DFT results

| compound | symmetry | theory | remark | result |
|---|---|---|---|---|
| Co2MgPd3 | P-3m1 | GGA-PBEsol | without LO-TO splitting | maximum zone-center phonon frequency (no LO-TO splitting) 322 cm^-1 |
| AgAlGeS4 | I-4 | GGA-PBEsol | - | C33 58.74 GPa; C44 31.03 GPa; maximum zone-centre vibrational frequency of the computational cell 437.1 cm^-1; Poisson's ratio (Hill) 0.270; longitudinal sound velocity v_l (polycrystalline) 4.307 km s⁻¹; aggregate shear-wave velocity V_S 2.418 km s⁻¹ |
| Cu2Ta3 | I4/mmm | vdW-DF2 | - | average DOS within approximately ±0.2 eV of the Fermi level 0.589 states/eV per atom |
| Cd2Cu2HgS5 | R3m | r²SCAN | - | lowest ω_opt(Γ) (< 0 if imaginary) 21.46 cm^-1 |